We ran r2SCAN on Si substituting for As in ThCr2Si2-type BaRu2As2 (space group I4/mmm) (6.25% Si) and found that its D(E) averaged from about 0.4 eV below to about 0.4 eV above E_F is 0.357 states/eV per atom. When the (111) CaF2-type cobalt disilicide surface (15.3 Å film) is calculated with LDA (remark: doubtful: it includes the strain energy of another functional's geometry), the surface formation energy is 1.80 J/m2.